First-principles data

SnGeSeTe (R3m) was studied in rVV10 (remark: without LO-TO splitting), where its highest optical phonon frequency at Γ equals 163 cm-1. Within r2SCAN, rock-salt magnesium selenide (No. 225) (+0.75% uniaxial strain along [110]) (remark: without LO-TO splitting) is found to have a highest optical phonon frequency at Γ of 187 cm-1. CdMgSSe (No. 156) (+0.75% biaxial strain in the (0001) plane) was studied in PBE (remark: without LO-TO splitting), where its highest optical phonon frequency at Γ equals 318 cm-1. CuSi2 (I4/mcm) was studied in PET-OMat-S (machine-learned potential) (remark: without LO-TO splitting), where its highest optical phonon frequency at Γ equals 304 cm-1.